Simulation summary

r2SCAN + spin-orbit coupling run on C₁₆H₁₄N₆O (space group P-1) finished: valence spin splitting = 0.00 meV, valence spin splitting coefficient α = 0.00 eV Å, conduction spin splitting = 0.00 meV, conduction spin splitting coefficient α = 0.00 eV Å
r2SCAN+rVV10 run on C₆H₇Br₄NTi (space group P2₁/c) finished: nearest neighbours (H–C) = 1.08 Å, nearest neighbours (N–C) = 1.34 Å, nearest neighbours (N–Ti) = 2.16 Å, nearest neighbours (Ti–Br) = 2.35 Å
r2SCAN+U run on Ag₄CoF₇ (space group P-1) finished: mean Bader charge (Ag) = 0.78 e, mean Bader charge (Co) = 1.94 e, mean Bader charge (F) = -0.73 e
r²SCAN run on RbVO₂(HPO₄) (space group Pbca) finished: hole mass (along b) = 6.7 m_e, hole mass (along a) = 13 m_e, hole mass (along c) = 31 m_e
r2SCAN+rVV10 run on Pd₂Te₃ (space group R-3c) finished: electrons per atom (filled shells, Pd 4d) = 9.2, band centre from the Fermi level (filled shells, Pd 4d) = -3.67 eV, electrons per atom (filled shells, Te 5s) = 1.9, band centre from the Fermi level (filled shells, Te 5s) = -11.69 eV, electrons per atom (filled shells, Te 5p) = 4.1, band centre from the Fermi level (filled shells, Te 5p) = -3.43 eV
r²SCAN run on Sc7Ru2Se2 (space group Imm2) finished: volume = 20 Å³/atom
r2SCAN+rVV10 run on CmSCl (space group P21/c) finished: computed band gap = 2.8 eV
r²SCAN run on K2RhF6 (space group P-3m1) finished: mean Bader basin volume (K) = 18.2 Å³, mean Bader basin volume (Rh) = 10.3 Å³, mean Bader basin volume (F) = 13.9 Å³
r²SCAN run on Tl₂SrZnF₆ (space group C2/m) finished: mean electron mass = 0.49 m_e
r2SCAN+rVV10 run on Li₂CeSnBr₈ (space group P-1) finished: energy above hull = 94 meV/atom, cohesive energy = 3.39 eV/atom, density = 4.07 g/cm³, formation energy with spin-orbit coupling = -1.479 eV/atom
r²SCAN run on Y5Ru3Ga2 (space group I213) finished: interband ε2 (0.5 eV) = 45, interband ε2 (0.75 eV) = 32, interband ε2 (1 eV) = 29, interband ε2 (1.25 eV) = 25, interband ε2 (1.5 eV) = 22, interband ε2 (2 eV) = 22
HSE run on Rb₂CoPu₃O₁₂ (space group R-3m) finished: computed least direct gap = 2.31 eV